DFT results

Q: What does HSE06 give for neutral Vac$_{Ge}$ (site 4 of 5) in Sn$_{2}$Ge$_{5}$C [#6] (32-atom cell)?
A: The density of states within about 0.4 eV of the Fermi energy is 0.166 states/eV per atom.

Q: What does PBEsol give for Zr$_{8}$C$_{3}$N$_{2}$ [#12]?
A: The formation energy per atom is -1.12 eV/atom.

Task: estimate the r2SCAN+SOC result for the (010) surface of Cu2GeTe3 [Imm2] (12.6 Å film).
Answer: density of states within about 0.2 eV of the Fermi energy 0.153 states/eV per atom

Task: estimate the MACE-MPA-0 (machine-learned potential) result for Sc4HfTiNb2Ge4 [I-42m].
Answer: aggregate shear-wave velocity V$_{S}$ 2.771 km/s and Debye temperature from elastic wave velocities 344.5 K

Q: What does r2SCAN give for CrMoCN [P3m1]?
A: The average volume per atom is 9.2 Å^3/atom.

Task: estimate the PBEsol result for Mn$_{Cu}$ in tetra-auricupride (AuCu) (1 in 16).
Answer: density of states within about 0.4 eV of the Fermi energy 0.310 states/eV per atom, DOS spin polarization near E$_{F}$ -9.10 %, net spin magnetic moment per cell 4.236 μB and highest spin moment of any atom 3.895 μB

Q: What does HISS give for the ordered In$_{0.8}$Ga$_{0.2}$P$_{0.2}$Sb$_{0.8}$ (010) surface [#8] (6.7 Å film)?
A: The calculated lowest direct bandgap is 1.215 eV.

Experiment gives CaSeO4 (phase not stated) a formation enthalpy of -265.25 kcal/mol (298 K).
Q: What does HSE06 give for monazite-type CaSeO4 [P21/c]?
A: The formation energy per atom is -1.69 eV/atom.

Task: estimate the HSE06 result for Zn$_{Fe}$ in Zr$_{3}$Fe [#123] (1 in 8) (remark: doubtful: it includes the strain energy of another functional's geometry).
Answer: energy of substitution -0.96 eV

Q: What does HSE06 give for neutral Vac$_{Ag}$ (next to 6 Ag and 6 Cu) in Ag$_{7}$Cu$_{2}$ [#148] (36-atom cell) (remark: doubtful)?
A: The density of states within about 0.4 eV of the Fermi energy is 0.209 states/eV per atom.

Task: estimate the r2SCAN result for RhCuSe$_{4}$ [#10].
Answer: lattice parameter a 4.964 angstrom, unit-cell parameter b 3.637 angstrom and unit-cell edge length c 6.872 angstrom

Task: estimate the SG4 result for the alpha-ZrSi (110) surface [#62] (5.0 Å film) (remark: doubtful: it includes the strain energy of another functional's geometry).
Answer: surface energy 2.16 J/m²

Q: What does AM05 give for K substituting for Ba in BaCaPtAl [R3m] (1 in 7) (remark: doubtful: it includes the strain energy of another functional's geometry)?
A: The energy of substitution is 0.69 eV.

Task: estimate the r2SCAN result for neutral Va$_{V}$ (site 1 of 2) in WV$_{2}$IrO$_{8}$ [#44] (36-atom cell).
Answer: average outward displacement of the defect's nearest neighbors 0.207 angstrom and max. displacement of host atoms 0.298 angstrom

Task: estimate the r2SCAN result for Nb$_{2}$Mo$_{2}$O$_{9}$N [#74] (far pair).
Answer: shortest N···N pair distance d$_{min}$ 5.335 angstrom

Q: What does HLE17 give for the AgAt (110) surface [#216] (9.4 Å film)?
A: The conduction band minimum below the vacuum level is 4.79 eV.

Task: estimate the PET-MAD-S 1.6 (machine-learned potential) result for CaLa$_{2}$Zn [#99] (remark: without LO-TO splitting).
Answer: top zone-centre optical mode 152 1/cm

Task: estimate the PBEsol+D3(BJ) result for AlGa$_{4}$NP$_{4}$ [#8] (remark: doubtful: it includes the strain energy of another functional's geometry).
Answer: excess enthalpy over a mechanical mixture of Imm2 Ga$_{5}$NP$_{4}$ and Imm2 Al$_{5}$NP$_{4}$ -10.97 meV/atom

Task: estimate the r2SCAN+rVV10 result for ScFe$_{3}$ [#166].
Answer: formation energy per atom -0.09 eV/atom

Q: What does rev-vdW-DF2 give for SbPTe$_{3}$ [#12]?
A: The formation energy per atom is 0.03 eV/atom.

Q: What does r2SCAN give for YBi$_{3}$Mo$_{4}$N$_{12}$ [#5]?
A: The hole conductivity effective mass (directional harmonic mean) is 0.959 mₑ, the median energy of optical transitions is 4.297 eV and the excess enthalpy over a mechanical mixture of C2/c YMoN$_{3}$ and C2/c BiMoN$_{3}$ is 3.206 meV/atom.

Task: estimate the SevenNet-0 (machine-learned potential) result for Hf substituting for Cd in Ag2CdSiS4 [Pmn21] (1 in 4).
Answer: energy of substitution -1.56 eV

Q: What does r2SCAN give for the MgNi$_{2}$Sb (110) surface [#225] (8.6 Å film)?
A: The mean NN distance is 2.563 angstrom, the film thickness t from the outermost nuclear positions is 6.968 angstrom and the minimum atomic pair distance r$_{min}$ is 2.493 angstrom.

Q: What does r2SCAN give for a neutral Si-on-Al antisite in NaAlSi [P4/nmm] (24-atom cell)?
A: The average outward displacement of the defect's nearest neighbors is -0.062 angstrom and the max. displacement of host atoms is 0.063 angstrom.

Task: estimate the HSE06 result for Sn substituting for Si (6-fold site) in Ni3Si4 [R-3m] (1 in 16).
Answer: energy of substitution 0.28 eV

Task: estimate the PET-OMat-S+D3(BJ) (machine-learned potential) result for Ga$_{Zn}$ (site 5 of 5) in ordered Mg$_{0.375}$Zn$_{0.625}$S$_{0.625}$Te$_{0.375}$ [#156] (1 in 15).
Answer: energy of substitution 0.51 eV

Q: What does HSE06 give for neutral Vac$_{Li}$ (next to 4 Li and 4 Mg) in Li$_{2}$MgSi [#216] (64-atom cell, from the pure elements) (remark: doubtful: it includes the strain energy of another functional's geometry)?
A: The formation energy E$_{f}$ is 0.12 eV.

Q: What does GAM give for ScTiTaO$_{6}$ [#102]?
A: The electron band mass is 2.21 mₑ.

Q: What does HSE06 give for the Al$_{3}$As$_{2}$Sb (10$\bar{1}$0) surface [#186] (7.1 Å film)?
A: The calculated E$_{g}$ is 1.55 eV.

Q: What does PBEsol+SOC give for the (110) surface of TiVAl2 [P4/mmm] (3.8 Å film)?
A: The electron work function is 4.16 eV.

Q: What does PBEsol+D3(BJ) give for a freestanding sheet of Lu$_{2}$CCl$_{2}$ [#166] (2 layers)?
A: The electron band mass is 0.28 mₑ.

Task: estimate the r2SCAN+rVV10 result for Au$_{2}$FeCoF$_{12}$ [#2].
Answer: highest spin moment of any atom 4.167 μB and excess enthalpy over a mechanical mixture of P$\bar{1}$ AuCoF$_{6}$ and P$\bar{1}$ AuFeF$_{6}$ 0.652 meV/atom